r2SCAN gives Be₂Se₂TeZn (No. 119) a ΔE_f of -0.72 eV/atom.

r2SCAN gives O₅TaV (No. 2) a ΔE_f of -2.74 eV/atom.

mBEEF gives CaSSe₂Zn₂ (No. 119) a ΔE_f of -1.10 eV/atom.

PBEsol gives Co₂NiPt₅ (No. 139) a ΔE_f of -0.05 eV/atom.

r2SCAN gives BaTiIrIn (F-43m) a ΔE_f of 0.20 eV/atom.

PBEsol predicts that PtRu (No. 51) has a ΔE_f of 0.09 eV/atom.

HSE06 predicts that MgZn2S3 (P3m1) (remark: doubtful: it includes the strain energy of another functional's geometry) has a ΔE_f of -1.13 eV/atom.

r2SCAN gives Cu₂Pd₅Pt (No. 139) a ΔE_f of -0.08 eV/atom.